First-principles data

- 4H-SiC (space group P6₃mc), B-for-C substitution (B_{C}) (site 2 of 2), 1/16 substitution: GGA-PBE unit-cell parameter a 3.102 Å, c-axis lattice parameter 10.21 Å, average nearest-neighbor distance at the 4-coordinate dopant site 1.954 Å, ΔV/V (per-atom volumes) 1.371 %
- rutile (TiO₂), (110) facet, d_slab = 6.5 Å: LDA electron affinity (EA) 5.50 eV; vs measured: TiO2 (rutile, P42/mnm): electron affinity 4 eV
- (112̄0)-oriented rhombohedral Ta₂BP surface (space group R3̄m), d_slab = 8.3 Å: GGA-PBEsol γ_surf 2.76 J/m^2
- monoclinic GaAlIn₆N₈ (space group Cm): r²SCAN Ga–neighbour distance averaged over the 4 closest atoms 1.982 Å, Al–neighbour distance averaged over the 4 closest atoms 1.928 Å
- (100)-oriented orthorhombic Ni₂CoSi₆ surface (space group Immm), d_slab = 7.6 Å: LDA (remark: doubtful: it includes the strain energy of another functional's geometry) γ_surf 1.80 J/m^2
- trigonal Ga₄CaBaP₄ (space group P3̄m1): GGA-PBE formation energy per atom -0.66 eV/atom
- hexagonal GaInAg₂O₄ (space group P6̄m2), N-for-O substitution (N_{O}) (site 2 of 4), 4.17% N-doped: GGA-PBE unit-cell parameter a 3.188 Å, c-axis lattice parameter 25.26 Å, average nearest-neighbor distance at the 4-coordinate dopant site 2.035 Å, ΔV/V (per-atom volumes) 0.056 %
- ScAlCl6 (space group R-3): PET-OMat-S (machine-learned potential) atomic volume 23.3 Å^3/atom
- TlAlPAs (space group P3m1), (11-20) surface, 8.2 Å film: HSE calculated minimum direct energy gap 1.607 eV
- (100)-oriented tetragonal Cu₂CaSi₂ surface (space group I4/mmm), d_slab = 4.1 Å: r²SCAN (remark: doubtful: it includes the strain energy of another functional's geometry) γ_surf 1.27 J/m^2
- orthorhombic ordered Sn₀.₅Si₀.₅O₂ (space group Cmmm), neutral O self-interstitial (Oᵢ), 24-atom cell, chemical potentials of the pure elements: SevenNet-l3i5 (machine-learned potential) formation enthalpy 1.90 eV
- NbVN2 (space group P3m1), (11-20) surface, 4.6 Å film: PET-OMat-S (machine-learned potential) γ_surf 1.18 J/m^2
- tetragonal TiZrSn₂O₆ (space group P4mm): LDA hole effective mass (harmonic mean over directions) 0.482 m0
- (100)-oriented orthorhombic CdPbSe₂ surface (space group Pmn2₁), d_slab = 6.1 Å: PET-OMat-S (machine-learned potential) γ_surf 0.42 J/m^2
- (112̄0)-oriented rhombohedral B₂NP surface (space group R3m), d_slab = 8.7 Å: HSE valence band maximum below the vacuum level 5.32 eV
- (112̄0)-oriented rhombohedral ordered PbTe₀.₅S₀.₅ surface (space group R3̄m), d_slab = 10.9 Å: GGA-PBEsol (remark: doubtful: the gap is so narrow that the bands may be crossed or inverted) calculated minimum direct energy gap 0.285 eV
- beta-GaSe, two-dimensional crystal, 3 ML: PET-OMAD-S+D3(BJ) (machine-learned potential) cleavage energy 0.49 J/m^2
- HfSn2S5Se (space group Cm): HSE06@PBE calculated minimum direct energy gap 1.501 eV
- cubic PtMg₂Li (space group Fm3̄m), neutral missing Li atom (V_{Li}), 32-atom cell, chemical potentials of the pure elements: PET-OMAD-S (machine-learned potential) formation enthalpy 0.50 eV
- (112̄0)-oriented trigonal SnPb₂S₂Te surface (space group P3m1), d_slab = 4.3 Å: HSE03 electron affinity (EA) 3.19 eV
- rhombohedral Mo₄W₂TaTi (space group R3̄m), Mn-for-Ti substitution (Mn_{Ti}), 1/4 substitution: LDA (remark: doubtful) substitution energy 1.27 eV
- Hg4SeS3 (space group P-43m): Stillinger-Weber (force field) highest phonon frequency at q = 0 for the cell used in the calculation 343.4 1/cm, E_mix (ref. HgS and HgSe, both F4̄3m) 2.908 meV per atom
- monoclinic InAl₂Sc₉N₁₂ (space group C2/m): PET-OMat-S+D3(BJ) (machine-learned potential) incompressibility 206 GPa
- trigonal Ta₆CN₂ (space group P312), neutral interstitial O atom (Oᵢ), 27-atom cell, chemical potentials of the pure elements: SevenNet-l3i5 (machine-learned potential) formation enthalpy -2.41 eV